Crystal; Symmetry; Case; Functional; Remark; Result; measured
AsCs₂H₄P; Imm2, No. 44; -; DFT-PBEsol; -; bulk modulus B0 13 GPa; -
GeNiZr₂; P2₁/m, No. 11; -; DFT-r2SCAN; -; "cell length a 5.406 Å; b 3.738 Å; length of lattice vector c 7.587 Å; theoretical density 7.270 g/cc; mean nearest-neighbor separation 2.563 Å; conventional unit cell angle β 110.8 deg"; -
γ-TiAl; P4/mmm; +2.4% shear strain between [001] and [110]; DFT-r2SCAN; -; "DOS within ~0.2 eV of EF 0.807 states/eV per atom; avg. Fermi velocity vF 4.042 10⁵ m/s; elastic strain energy 3.613 meV per atom; shear stress component 2.996 GPa"; -
Co₂InMg; Fm-3m, No. 225; -; DFT-HSE06; -; theoretical electronic band gap 0.00 eV; -
N₂SrTa; R-3m, No. 166; -; DFT (LDA); -; "DOS within ~0.2 eV of EF 0.358 states/eV per atom; avg. Fermi velocity vF 5.589 10⁵ m/s"; -
MnNi2SnN; P4/mmm; -; DFT-PBEsol; -; atomic volume 11.5 Å^3/atom; -
CaMg₅P₄; P-3m1, No. 164; -; PET-OMAD-S (machine-learned potential); -; formation energy -0.81 eV per atom; -
MgCdPd3Si; R3m; +0.8% uniaxial strain along [1-100]; DFT-r2SCAN; -; lowest ω_opt(Γ) (< 0 if imaginary) -44.11 cm^-1; -
GdIr₂Si₂; I4/mmm, No. 139; -; mBEEF; -; "DOS within ~0.4 eV of EF 0.308 states/eV per atom; largest local magnetic moment (spin contribution) 6.914 μ_B"; -
Cr₂MnMo₃V₆; Cmmm, No. 65; under uniaxial strain of -1.2% in the [010] direction; DFT-HSE06; -; theoretical electronic band gap 0.00 eV; -
C₂NZr₃; I4/mmm, No. 139; -; DFT (LDA); -; DOS within ~0.2 eV of EF 0.226 states/eV per atom; -
VW2N3; R32; -; DFT-PBEsol; -; bulk modulus B0 395 GPa; -
Ca₂FeO₃; Immm, No. 71; -; DFT-r2SCAN; -; "DOS within ~0.2 eV of EF 0.178 states/eV per atom; spin polarisation in the vicinity of the Fermi level -9.86 %"; -
MgCdPt2In2; P-4m2; +2% biaxial strain in the (001) plane, other dimensions held; r²SCAN+SOC; -; DOS within ~0.2 eV of EF 0.420 states/eV per atom; -
O₂Sn; P-3m1, No. 164; -; DFT (LDA); without LO-TO splitting; highest Γ-point phonon frequency 496 cm^-1; O2Sn (rutile, P42/mnm): highest zone-centre phonon 777 cm⁻¹ (single crystal, B2g mode)
ordered Cd₀.₂₅Zn₀.₇₅Se; R3m, No. 160; (11-20) biaxial strain, ε = +1.2%; r²SCAN+D3(BJ); -; "elastic strain energy 2.429 meV per atom; mean in-plane stress (negative in compression) 1.354 GPa"; -
Ag₄Sc₃Y; Im-3m, No. 229; -; PET-OMAD-S (machine-learned potential); -; "S-wave velocity of the polycrystalline material 2.105 km s⁻¹; θD from the mean sound velocity 258.0 K"; -
CdSSe₂Sn₃Te; Amm2, No. 38; cell parameters taken from CdZn₃TeSSe₂; SevenNet-0 (machine-learned potential); without LO-TO splitting; highest Γ-point phonon frequency 278 cm^-1; -
BiGaO₃; Pcca, No. 54; -; B1WC; -; theoretical minimum direct energy gap 3.105 eV; -
KNa2Au3SbAs; R3m; -; PET-OMAD-S (machine-learned potential); -; "S-wave velocity of the polycrystalline material 1.310 km s⁻¹; θD from the mean sound velocity 150.2 K"; -
Co₃TiZn₂; P4/mmm, No. 123; -; DFT-HSE06; -; theoretical electronic band gap 0.00 eV; -
GaZr₂; P6₃/mmc, No. 194; -; DFT-r2SCAN; without LO-TO splitting; highest Γ-point phonon frequency 221 cm^-1; -
ordered AlAs₀.₄Sb₀.₆; I-4m2, No. 119; -; DFT-r2SCAN; -; "lowest ω_opt(Γ) (< 0 if imaginary) 57.81 cm^-1; isotropic average of the lattice thermal conductivity tensor at 300 K 33.92 W m⁻¹ K⁻¹; phonon thermal conductivity perpendicular to the c-axis at 300 K 39.89 W m⁻¹ K⁻¹; orientation-averaged phonon thermal conductivity at 300 K for isotopically pure material 34.68 W m⁻¹ K⁻¹"; -
CHfSZr; P-6m2, No. 187; -; MS-B86bl; -; formation energy -1.38 eV per atom; -